Q: What does PET-MAD-S 1.6+D3(BJ) (machine-learned potential) give for LaOBiS2 in P4/nmm (-0.75% uniaxial strain along [110])?
A: The ΔE vs. the undeformed cell is 0.612 meV/atom and the σ_uniaxial (tensile > 0) is -1.154 GPa.

Task: estimate the MEAM (force field) result for TiN in P63/mmc (-2% uniaxial strain along [11-20]).
Answer: ΔE vs. the undeformed cell 8.633 meV/atom and σ_uniaxial (tensile > 0) -14.67 GPa

Q: What does PET-MAD-S 1.6 (machine-learned potential) give for Ti5C2N3 in I4/mmm (-1% biaxial strain in the (110) plane)?
A: The ΔE vs. the undeformed cell is 3.868 meV/atom and the average in-plane stress (tensile positive) is -6.439 GPa.

Task: estimate the CHGNet 0.3.0 (machine-learned potential) result for VTiNb2O8 in Cm (-0.75% uniaxial strain along [001]).
Answer: ΔE vs. the undeformed cell 0.213 meV/atom and σ_uniaxial (tensile > 0) -0.656 GPa

Task: estimate the PBE+D3(BJ) result for tetradymite-type Sb2SeTe2 (+3% biaxial strain in the (0001) plane).
Answer: ΔE vs. the undeformed cell 12.16 meV/atom and average in-plane stress (tensile positive) 2.137 GPa

Task: estimate the MACE-MPA-0 (machine-learned potential) result for CdMgZn2Te4 in Pmm2 (+3% uniaxial strain along [010]).
Answer: ΔE vs. the undeformed cell 3.681 meV/atom and σ_uniaxial (tensile > 0) 1.177 GPa

Q: What does PET-OMAD-S+D3(BJ) (machine-learned potential) give for SrGeMoO6 in P312 (-0.75% biaxial strain in the (11-20) plane)?
A: The ΔE vs. the undeformed cell is 0.699 meV/atom and the average in-plane stress (tensile positive) is -1.101 GPa.

Task: estimate the Stillinger-Weber (force field) result for Cd5S2SeTe2 in R3m (-0.75% uniaxial strain along [0001]).
Answer: ΔE vs. the undeformed cell 0.408 meV/atom and σ_uniaxial (tensile > 0) -0.606 GPa